In2SeS, two-dimensional crystal by HSE06 hybrid DFT (remark: doubtful) => E_vac − E_VBM 6.81 eV
Ni3Ag3Sn2 (space group #6) by DFT (PBEsol) => smallest first-neighbour distance of silver 2.568 Å, maximum first-shell Ag–neighbour separation r_max 3.230 Å
GeSiO4 (space group #216) by DFT (PBEsol) => theoretical direct band gap 4.031 eV
magnesium titanate (MgTiO3) (space group #74) by DFT (PBEsol) (remark: doubtful) => effective mass of electrons 0.86 m₀
cubic sodium magnesium fluoride by HSE06@PBE => theoretical E_g 8.29 eV
BaAl2SnO6 (space group #123), P = 8 GPa by rigid-ion Morse (force field) => V/N 10.3 Å3/atom
BiCo7O12 (space group #204) by PBE+U => a-axis lattice constant 7.204 Å
NaLiAl2O4 (space group C2/m) by DFT (PBEsol) => smallest first-neighbour distance of aluminum 1.907 Å, maximum first-shell Al–neighbour separation r_max 1.952 Å
beta-silver telluride, -1.5% biaxial strain parallel to (001) by DFT (PBEsol) => D(E) averaged from about 0.4 eV below to about 0.4 eV above E_F 0.141 states/eV per atom, strain energy E_s 2.642 meV/atom, mean biaxial stress (tension positive) -1.310 GPa
W3MoGe3Si5 (space group #99), +1.2% biaxial strain parallel to (001) by PET-OMAD-S (machine-learned potential) => strain energy E_s 5.367 meV/atom, mean biaxial stress (tension positive) 5.045 GPa
strontium hafnate (SrHfO3) (space group #127) by DFT (PBEsol) => static dielectric constant ε_0 65.0 [experiment: SrHfO3 (Pnma): static permittivity = 31 (ceramic, at 1 MHz)]
GeSi2O6 (space group #21) by HSE06@PBE => theoretical direct band gap 6.398 eV